Formula  System  Theory  Remark  Energy change on reactive adsorption of the gas-phase molecule (negative if exothermic) [eV]
adsorbed ClF3 on bare W(110)  coverage 0.88 per nm², reacted: split into Cl (on W) and 3 × F (on W), 3 Cl-F bonds opened  rev-vdW-DF2  the same calculation in r2SCAN+rVV10 missed its lab check  -12.27